Simulation summary

When a Ga dangling bond (backed by three N) with added F near the interface of SiO2 on the polar faces of Al0.25Ga0.75N (depth 0.6 Å in Al0.25Ga0.75N from interface 1 between metal-polar (0001) Al0.25Ga0.75N and SiO2) is calculated with HSE06 (remark: one site in one model; the site was built around H, so may be tight; a lower structure may be missing; the passivant also bonds to other atoms; not checked against measurements), the final-minus-initial energy of the passivation reaction, exchanging atoms with molecular F2, at EF = Ev + Eg/2 of Al0.25Ga0.75N is -3.34 eV and the passivation reaction energy (negative if exothermic) from HF, releasing 1/2 H2 (Fermi level at mid-gap of Al0.25Ga0.75N) is -0.44 eV.
When gaseous TaCl4(NH2) (name: amidotetrachlorotantalum) is calculated with ωB97M-V//ωB97X-D3(BJ), the Ta 5d component of the MO hosting the attached electron after geometry relaxation of the anion is 72 %, the Cl 3p component of the MO hosting the attached electron after geometry relaxation of the anion is 17 %, the H 1s component of the MO hosting the attached electron after geometry relaxation of the anion is 4 %, the fraction of the relaxed anion's excess-electron orbital outside the occupied free-atom shells is 7 % and the root-mean-square radius of the excess electron's orbital at the optimized anion geometry is 1.7 Å.